First-principles data

orthorhombic Y₄IrSi₇ (No. 63), widely separated impurity pair by HSE06 hybrid DFT (remark: doubtful: it includes the strain energy of another functional's geometry) → interaction energy of the pair (negative for attraction) 0.877 eV
Hf5CdSi4 (P4/m), middle pair by MACE-MPA-0 (machine-learned potential) → interaction energy of the pair (negative for attraction) -0.242 eV
Hf3Ti3TeS5Se6 (P31m), middle pair by r2SCAN+D3(BJ) (remark: doubtful: the reference from which the result counts may be unsound) → interaction energy of the pair (negative for attraction) -0.491 eV
triclinic Rb₄Sn₂Te₉I (No. 1), widely separated impurity pair by HSE06 hybrid DFT (remark: doubtful: it includes the strain energy of another functional's geometry) → interaction energy of the pair (negative for attraction) -0.620 eV
trigonal Al₂₁Si₂P₁₀As₉ (No. 143), widely separated impurity pair by DFT-LDA (remark: doubtful: it includes the strain energy of another functional's geometry) → interaction energy of the pair (negative for attraction) -0.049 eV
monoclinic Sc₆WSi₇ (No. 5), middle one of the dopant pairs by HSE06 hybrid DFT (remark: doubtful: it includes the strain energy of another functional's geometry) → interaction energy of the pair (negative for attraction) 0.047 eV
monoclinic Sr₄Zn₃SF₁₃ (No. 6), small pair separation by GGA-PBEsol (remark: doubtful: the reference from which the result counts may be unsound) → interaction energy of the pair (negative for attraction) -1.250 eV
Nb12Al13Co (P2/m), far pair by r2SCAN meta-GGA (remark: doubtful: the cell, or its vacuum, may be too small for this result) → interaction energy of the pair (negative for attraction) 0.214 eV
monoclinic Cd₉Hg₆Te₂Se₁₃ (No. 8), small pair separation by WC (remark: doubtful: it includes the strain energy of another functional's geometry) → interaction energy of the pair (negative for attraction) -0.061 eV
Sr3V2AsO7 (Cm), close pair by r2SCAN meta-GGA (remark: doubtful: the reference from which the result counts may be unsound) → interaction energy of the pair (negative for attraction) -2.513 eV
triclinic Co₇Al₁₁Ge (No. 2), widely separated impurity pair by DFT-LDA (remark: doubtful: it includes the strain energy of another functional's geometry) → interaction energy of the pair (negative for attraction) 0.031 eV
monoclinic Zn₄In₄PO₉ (No. 8), widely separated impurity pair by HSE06 hybrid DFT (remark: doubtful: it includes the strain energy of another functional's geometry) → interaction energy of the pair (negative for attraction) -0.727 eV
triclinic Cu₁₀In₅B₅Se₁₈Br₂ (No. 1), small pair separation by GGA-PBEsol → interaction energy of the pair (negative for attraction) -0.741 eV
tetragonal YSc₆Se₇S (No. 115), middle one of the dopant pairs by r2SCAN meta-GGA (remark: doubtful) → interaction energy of the pair (negative for attraction) 0.271 eV
orthorhombic Ti₄MoRh₁₁ (No. 40), widely separated impurity pair by HSE06 hybrid DFT (remark: doubtful: it includes the strain energy of another functional's geometry) → interaction energy of the pair (negative for attraction) 0.417 eV
Mg5PbGe6O18 (P1), middle pair by HSE06 hybrid DFT (remark: doubtful: the reference from which the result counts may be unsound) → interaction energy of the pair (negative for attraction) -1.376 eV
TiIn7As5Sb3 (Cm), close pair by SevenNet-0 (machine-learned potential) (remark: doubtful: the cells may differ in a second way, such as a distortion that only some of them made, so their differences needn't come from the stated change) → interaction energy of the pair (negative for attraction) -0.191 eV
SnBGe10 (P1), close pair by GGA-PBEsol (remark: doubtful) → interaction energy of the pair (negative for attraction) 0.085 eV
triclinic Pb₆SnPTe₆ (No. 1), small pair separation by r2SCAN meta-GGA (remark: doubtful) → interaction energy of the pair (negative for attraction) -0.207 eV
cubic Ir₈Al₇Co (No. 227), widely separated impurity pair by r2SCAN meta-GGA (remark: doubtful) → interaction energy of the pair (negative for attraction) 0.380 eV
triclinic Hf₉TiN₄ (No. 2), small pair separation by r2SCAN-L (remark: doubtful: it includes the strain energy of another functional's geometry) → interaction energy of the pair (negative for attraction) -0.027 eV
triclinic Pd₆Bi₅AsSb₂ (No. 1), widely separated impurity pair by rev-vdW-DF2 (remark: doubtful: it includes the strain energy of another functional's geometry) → interaction energy of the pair (negative for attraction) -0.154 eV
orthorhombic Nb₉Ni₂Pt₁₆ (No. 71), small pair separation by HSE06 hybrid DFT (remark: doubtful: it includes the strain energy of another functional's geometry) → interaction energy of the pair (negative for attraction) 0.121 eV
Y3CuSnSeS6 (P1), middle pair by OFR2 (remark: doubtful: it includes the strain energy of another functional's geometry) → interaction energy of the pair (negative for attraction) -0.042 eV